Simulation summary

(CH4)3(S6) [R3] by r2SCAN+rVV10 => net magnetic moment 0.00 μB per atom
HgVO3 [P-1, #2] by r2SCAN+rVV10 => net magnetic moment 0.00 μB per atom
Ti2PSe2 [R-3m, #166] by PBEsol => net magnetic moment 0.00 μB per atom
BeAl2GeO6 [Pnma] by r²SCAN => net magnetic moment 0.00 μB per atom
ReCoB [Pnma] by r²SCAN => net magnetic moment 0.00 μB per atom
LaCuMo2O8 [C2] by r²SCAN => net magnetic moment 0.00 μB per atom
CuScTi11O24 [P-1, #2] by r2SCAN+U => net magnetic moment 0.00 μB per atom
MoIn16Al16Sb31 [Cmm2, #35] by r2SCAN+rVV10 => net magnetic moment 0.00 μB per atom
Ba16BeV7F48 [P-1] by r2SCAN+U (remark: the magnetic order is undecided) => net magnetic moment 0.04 μB per atom
La2Ag2Bi2Ta3Sb3O22 [P23] by r²SCAN => net magnetic moment 0.00 μB per atom
NbNi5 [F-43m, #216] by r²SCAN (remark: the magnetic order is undecided) => net magnetic moment 0.12 μB per atom
Bi3SbTe6 [R-3m, #166] by r2SCAN+D4 => net magnetic moment 0.00 μB per atom
Cs2S8O25 [P1, #1] by r2SCAN+rVV10 => net magnetic moment 0.00 μB per atom
Nd7ThRu8O24 [Pm, #6] by r²SCAN (remark: 4f moments left out; the magnetic order is undecided) => net magnetic moment 0.00 μB per atom
NiTi2Mo14S31 [P1, #1] by r²SCAN (remark: the magnetic order is undecided) => net magnetic moment 0.00 μB per atom
SrCa3CdO5 [Immm, #71] by r²SCAN => net magnetic moment 0.00 μB per atom